Calculated properties

Crystal, Space group, Theory, Plasma frequency [eV], Rms Fermi velocity [×10⁵ m/s], Resistivity times mean free path [×10⁻¹⁶ Ω m²], Lowest plasma frequency [eV], Highest plasma frequency [eV], Resistivity times mean free path along best axis [×10⁻¹⁶ Ω m²]
niobium vanadium arsenide (Nb2V3As2), #12, r2SCAN, 3.02, 3.02, 17.7, 2.79, 3.36, 14.0